Computed values

Compound & Symmetry & Case & Method & Remark & Result \\
\hline
amorphous In-Ga-Zn-O (In:Ga:Zn = 2:1:3) & - & O atom (bonded to 1 In and 3 Zn; 2.91 Å from the defect) at interstitial H (charge -1; as H on metal; nearest metals Zn at 1.7 Å, Zn at 1.7 Å, Zn at 2.6 Å, Zn at 2.7 Å and Zn at 3.0 Å) & HSE06 on r2SCAN geometries & such values missed their lab check; a learned potential made the glass; usually not the lowest form at this charge; includes a lasting rearrangement of the glass & quadrupole coupling C_Q of ¹⁷O -3.74 MHz \\
the gas-phase ion-pair formation e⁻ + PdH(hfac) → Pd(hfac)⁺ + H⁻ + e⁻ & - & hfac: hexafluoroacetylacetonato & PBE0-D3(BJ)//ωB97X-D3(BJ) & not checked against measurements & thermochemical threshold energy at 0 K 10.15 eV \\
beta-Si3N4 & P63/m & Bi on Si's site, charge -2, spin 1/2, about Cs symmetry, nucleus: N with 3 Si at 1.73 to 1.77 Å, 3.06 Å from the atom with the most spin, mean of 2 alike & DD-PBE0 on HSE06 geometries & - & isotropic ¹⁴N hyperfine coupling a 6.27 MHz; axial ¹⁴N hyperfine coupling b (A∥ = a + 2b) 1.22 MHz; quadrupole coupling eQVzz/h of ¹⁴N -2.28 MHz; net spin on the atom (in its Voronoi cell) 0.037 electrons \\
cubic MgZn7Se8 & F-43m & arsenic at the selenium position, an ordered alloy, on the 16e site with 4 Zn neighbours at a mean 2.47 Å, with the pure elements as reservoirs & r2SCAN with HSE06 band edges & not checked against measurements & formation energy with Fermi level in mid gap 1.81 eV; most stable charge with Fermi level in mid gap -1 e \\
a-InGaO (In:Ga = 1:1) & - & O atom (bonded to 1 In and 2 Ga; 3.02 Å from the defect) at an O vacancy (charge +2; the missing O was bonded to 3 In; nearest metals In at 2.7 Å, In at 2.7 Å, Ga at 2.8 Å, In at 2.9 Å and In at 3.2 Å) & LAK on r2SCAN geometries & such values missed their lab check; a learned potential made the glass & quadrupole coupling C_Q of ¹⁷O 4.42 MHz \\
hexagonal La2O3 & P-3m1 & Si on La's site next to interstitial H, charge -2, C1 symmetry, local vibrational mode: the 4th highest of 5, mainly a stretch of O-Si & r2SCAN & the structure may be metastable in r2SCAN & share of the mode's kinetic energy (on an O 1.71 Å from the defect's Si) 0.54; share of the mode's kinetic energy (on the defect's Si) 0.30; share of the mode's kinetic energy (on the defect's H) 0.04; share of the mode's kinetic energy (on an O 1.72 Å from the defect's Si) 0.02; share of the mode's kinetic energy (on an O 1.81 Å from the defect's Si) 0.02; angle of the motion from the c axis (for the defect's Si) 44 degrees \\
trigonal W2C & P-31m & vacancy-mediated migration of hafnium, on W's site, paired with a vacancy of W, rich limits set by the pure elements or spontaneous vacancies, ignoring other compounds & r2SCAN & this method missed its lab check; diffusion in real samples may be far faster & activation energy of diffusion with equilibrium vacancies (W-rich) 4.38 eV; activation energy of diffusion with equilibrium vacancies (C-rich) 4.34 eV \\
wurtzite AlN & - & hafnium at the aluminum position paired with zinc at the aluminum position, charge -1, spin 1/2, about Cs symmetry, nucleus: N with 4 Al at 1.87 to 1.90 Å, 3.66 Å from the atom with the most spin, mean of 2 alike & PBEsol on HSE06 geometries & the sign means little, as η is near 1 & quadrupole coupling eQVzz/h of ¹⁴N -0.09 MHz \\
the reaction Mo(NH3)I3* → Mo(NH2)I3* + H* on Mo/N-terminated β-Mo2N(001) & - & - & harmonic transition-state theory on optB88-vdW//rev-vdW-DF2 & the same calculation in rev-vdW-DF2 missed its lab check on barriers; the program warned about an electronic state; close to its periodic image, so may depend on the cell's size; only an estimate, as no saddle converged & log10 of the backward rate constant in s⁻¹ (300 °C, per site at unit coverages) -4.0 \\
a single Al adatom on bare monoclinic ZrO2(-111) & - & - & transition-state theory on PBEsol with r2SCAN+rVV10's prefactor & the same calculation in r2SCAN+rVV10 missed its lab check on barriers & rate per path of hopping in the second easiest direction (25 °C) 1.2e-06 s⁻¹; rate per path of hopping in the second easiest direction (100 °C) 0.0078 s⁻¹; rate per path of hopping in the second easiest direction (250 °C) 180 s⁻¹; rate per path of hopping in the second easiest direction (400 °C) 47000 s⁻¹ \\
the reaction Al(C2H5)Br2* → AlBr2* + C2H5* on Al-terminated D023-ZrAl3(110) & - & - & rev-vdW-DF2 & this method missed its lab check; the saddle is mainly another motion than the bond's breaking & activation barrier from the adsorbed reactant 0.33 eV; energy of the transition state relative to the gas-phase reactant -1.77 eV \\
gas-phase ligand exchange CuI + (CH3)2NNH2 → Cu(CH3N(CH3)NH) + HI & - & - & collision-limit rate theory on r2SCAN-D4//ωB97X-D3(BJ) & the same calculation in ωB97M-V missed its lab check on rates; no saddle was found, and the real rate may be far lower; the pair may be trapped as a complex & log10 of an upper bound on the rate constant in cm³ molecule⁻¹ s⁻¹ (100 °C, high-pressure limit) -27.2; log10 of an upper bound on the rate constant in cm³ molecule⁻¹ s⁻¹ (200 °C, high-pressure limit) -23.5; log10 of an upper bound on the rate constant in cm³ molecule⁻¹ s⁻¹ (300 °C, high-pressure limit) -21.1; log10 of an upper bound on the rate constant in cm³ molecule⁻¹ s⁻¹ (400 °C, high-pressure limit) -19.4 \\
CuAu-I ordered InGaAs2 & P-4m2 & Nb on Ga's site, an ordered alloy, in its lowest form at each charge & r2SCAN & not checked against measurements & relaxation volume (charge 0) 7.9 Å³; slope of the formation energy with tensile biaxial strain in the (001) plane (charge 0) -46 meV/%; slope of the formation energy with tensile strain under uniaxial stress along [100] of the tetragonal cell (charge 0) -23 meV/% \\
orthorhombic MoN & Pnma & phosphorus at an interstitial site, most stable site, P taken from P2 gas & RPBE on rescaled r2SCAN geometries & not checked against measurements; the defect's cell may have distorted, which slightly raises its energy; the small cell strains the interstitial, raising its energy & solution energy (without zero-point energy) 3.54 eV; solution energy (with zero-point energy from r2SCAN) 3.61 eV \\
nitrogen substituting for oxygen together with added fluorine near the amorphous SiO2/amorphous InGaZnO4 interface & - & 1.3 Å into the amorphous InGaZnO4 from interface 1 & HISS & one site in one model; includes a wider rearrangement of the stack; an unsure charge correction; its depth differs with its charge; not checked against measurements & binding energy (positive if bound) relative to a free F atom (charge +6 before and after) 5.31 eV; binding energy (positive if bound) relative to a free F atom (charge +4 before and after) 4.76 eV; binding energy (positive if bound) relative to a free F atom (charge +3 before and after) 4.08 eV; binding energy (positive if bound) relative to a free F atom (charge +2 before and after) 4.47 eV; binding energy (positive if bound) relative to a free F atom (charge +1 before and after) 5.25 eV; binding energy (positive if bound) relative to a free F atom (Fermi level at the VBM of amorphous InGaZnO4) 3.14 eV \\
bare Mo(110) & - & surface Mo atom (bonded to 10 Mo, and to N of the adsorbate; 0.4 Å above the adsorbate-free surface's top heavy atom; one of 2 alike) beside intact adsorbed Mo(NtBu)2(NMe2)2, coverage 0.65 per nm² & RPBE ΔSCF on r2SCAN+rVV10 geometries & its lab check passed, but had no case like this; at best metastable, as a reacted form is lower & core-level Mo 3d5/2 binding energy (from the Fermi level, calibrated to one measured line) 228.09 eV; core-level Mo 3d5/2 binding-energy shift (relative to the substrate's own line) 0.20 eV \\
slab of Ge(111) whose top-layer atoms are each capped with one H & - & etch step (*Ge)SiCl3 + HCl(g) → *GeH + SiCl4(g) (HCl breaking the last Si-Ge back bond), 1.25 nm² cell & transition-state theory on RPBE//r2SCAN+rVV10 & r2SCAN+rVV10 missed its lab check on barriers & log10 of the rate of crossing the barrier in s⁻¹ (from the gas at 1 Torr, per free site, 25 °C) -32.0; log10 of the rate of crossing the barrier in s⁻¹ (from the gas at 1 Torr, per free site, 250 °C) -17.1; log10 of the rate of crossing the barrier in s⁻¹ (from the gas at 1 Torr, per free site, 600 °C) -9.1 \\
InAs (F-43m) with Hg on 6.25% of the In sites (1.1×10²¹ cm⁻³) & - & periodic array of neutral dopants, at the undoped r2SCAN+rVV10 lattice, no spin-orbit coupling & TASK on r2SCAN geometries & the same calculation in HSE06 missed its lab check & rise of the absorption edge 0.411 eV; optical effective mass of the holes 0.478 m_e; unscreened plasma energy 1.79 eV \\
cubic AlAs & F-43m & struck As lattice atom, bonded to 4 Al, 144-atom cell at 0 K, kicked along [0.32 -0.48 1], 26° from pointing at a bonded neighbour, on a line that passes 1.1 Å from the Al atom 2.2 Å ahead, one trajectory after a recoil of 18.8 eV & PBEsol on r2SCAN geometries & not checked against measurements & potential energy over the perfect crystal's (at the trajectory's highest frame) 13.26 eV \\
Si–Si bond oxidation in Si(SiH3)F2-SiH3 (Si cluster model) by aqueous HO2⁻ & - & 4 further explicit waters, etchant at 1 mol/L, multistep oxidation & PBE0-D3(BJ)/SMD//B3LYP-D4 & this method missed its lab check; no saddle was found, so a constrained structure stands in for it; in ωB97M-V/SMD it lies below a neighboring minimum, so is no barrier from that side & Gibbs energy of the first transition state relative to the separated reactants (Si-O forms, 25 °C) 24.5 kJ/mol \\
zincblende InP & F-43m & oxygen at the phosphorus position paired with silicon at the indium position, charge +2, Cs symmetry, local vibrational mode: the highest of 7 found about its light atoms, mainly a stretch of Si-O & RPBE at r2SCAN's lattice & the defect has a further local mode, which wasn't calculated & harmonic wavenumber (64-site cell, one k-point) 815 cm-1 \\
an extra Sb atom in phosphosilicate glass with one P to eight Si & - & charge +2, Fermi level at mid-gap, mean over cells' lowest sites & r2SCAN+rVV10 on r2SCAN geometries & not checked against measurements; the glass is a bond-switching model & solution energy (against bulk Sb) 3.69 eV; solution energy (against a free Sb atom) 0.90 eV \\
amorphous In-Ga-Zn-O (In:Ga:Zn = 2:3:1) & - & O atom (bonded to 2 In, 1 Ga and 1 Zn; 3.19 Å from the defect) at an O vacancy (charge +2; the missing O was bonded to 2 In and 2 Zn; nearest metals In at 1.8 Å, Zn at 2.0 Å, Zn at 2.3 Å, In at 3.0 Å and Ga at 3.3 Å) & r2SCAN & not checked against measurements; a learned potential made the glass; without the cell's charged background, about 0.2 eV higher per unit of positive charge; with the core hole its sign may differ & initial-state O 1s binding-energy shift (relative to its element's mean in the defect-free film) -0.27 eV; initial-state O 1s binding-energy shift (relative to the same atom without the defect) -0.34 eV \\
two-step thermal ALD recipe for Ru on Ru(10-15) (Ru(η4-C4H6)(PhEt) → H2) & - & doses: 10 Pa for 2 s then 100 Pa for 10 s, with 5 s purges, PhEt: ethylbenzene & a mean-field microkinetic model on RPBE//rev-vdW-DF2 (worse than guessing on published processes) & this model missed its lab check; every site acts as a step edge in the model; the precursor already loosens a ligand as it lands; the model has no sink for the precursor's carbon, so any that stays limits growth; unlimited, CVD-like growth from an endless supply of gas, with solid C favoured & net Ru growth per cycle (400 °C) 39 atoms/nm² \\
reaction [Zr(OH)2(H2O)6]²⁺ + C6H5NO2 ⇌ [Zr(C6H4NO2)(OH)(H2O)5]²⁺ + 2 H2O in aqueous solution & - & ligand, in any protonation state: picolinate & r2SCAN-D4/SMD//B3LYP-D4 with no outer waters & not checked against measurements, and ωB97M-V/SMD's mean absolute error on binding constants is 9.3 log units & log10 of the equilibrium constant at 25 °C 4.3 \\
the reaction SiH3CH3* → SiH2CH3* + H* on Si-terminated MnP-type RhSi(011) (axes b < a < c) precovered with 10.1 F per nm² & - & 1.58 nm² cell & r2SCAN+rVV10//rev-vdW-DF2 & the same calculation in rev-vdW-DF2 missed its lab check on clean surfaces' barriers; the layer has a lower arrangement that the search missed; the surface itself rearranges; counts from the reactant's rearranged layer; may include a further rebuilding of the surface; the barrier may be too low, as DFT didn't follow the whole path; any barrier to entering the layer is left out & energy of the transition state relative to the gas-phase reactant -0.76 eV \\
hexagonal TaSi2 & P6222 & freestanding 0.78 nm (10-11) film, 20 atomic layers, both faces Si-terminated and cut 0.67 Å above the next Si layer, 300 K, current along [1-210], by projection on atomic spheres & r2SCAN & - & share of the ballistic conductance (layer 7 from the top, Ta) 10.9 %; share of the ballistic conductance (layer 8 from the top, Si) 1.8 %; share of the ballistic conductance (layer 9 from the top, Si) 1.0 %; share of the ballistic conductance (layer 10 from the top, Si) 1.6 %; share of the ballistic conductance (layer 11 from the top, Si) 1.1 %; share of the ballistic conductance (layer 12 from the top, Si) 1.0 % \\
the reaction CH3C(CH2)CH2* → tmm* + H* on Al/Ru-terminated RuAl(110) & - & tmm: trimethylenemethane & rev-vdW-DF2 & a stray imaginary mode, so a lower structure may lie near & C-H distance in the transition state (breaking bond) 1.46 Å; magnitude of the transition state's imaginary frequency (rigid slab) 777 cm-1; net Bader charge on the adsorbate in the transition state -0.51 e; zero-point correction to the forward barrier -0.12 eV \\
reaction Al(CH3)2Cl* → Al(CH3)Cl* + CH3* on Al-terminated γ-TiAl(110) precovered with 17.5 Al per nm² & - & 1.37 nm² cell & optB88-vdW//rev-vdW-DF2 & the same calculation in rev-vdW-DF2 missed its lab check on clean surfaces' barriers; an adsorbed state may be short-lived; the barrier may be too high, as the path starts above the reactants' lowest state & activation barrier from the adsorbed reactant 0.60 eV \\
monoclinic HfO2 & P21/c & Sn on Hf's site next to interstitial Cu, charge +2, spin 1/2, about C1 symmetry, nucleus: O with 1 Cu at 1.91 Å, 2 Hf at 2.15 to 2.21 Å and 1 Sn at 2.17 Å, 1.91 Å from the atom with the most spin & HSE06 & - & isotropic ¹⁷O hyperfine coupling a -32.4 MHz; axial ¹⁷O hyperfine coupling b (A∥ = a + 2b) -16.6 MHz; net spin on the atom (in its Voronoi cell) 0.090 electrons; net s spin on the atom (in its PAW sphere) 0.004 electrons; net p spin on the atom (in its PAW sphere) 0.077 electrons \\
Si2Cl6 adsorbed on θ-TaN(0001), with a full layer of NH in the places of the next N & - & coverage 1.12 per nm², intact & rev-vdW-DF2 & not checked against measurements; an idealized termination & adsorption energy (negative if bound) -0.47 eV \\
one additional C atom incorporated in an amorphous TiN matrix & - & in one cell, at the most stable site, with nearby atoms Ti 2.10, Ti 2.12, Ti 2.13, Ti 2.15, Ti 2.20, Ti 2.28 Å away & r2SCAN & a most stable site has a host atom moved to another place, and a lower one may have been missed; a learned potential made the glass & Bader charge of C -2.06 e; rough partial volume of C 7.5 Å³; largest displacement of a host atom (one of N) 2.69 Å \\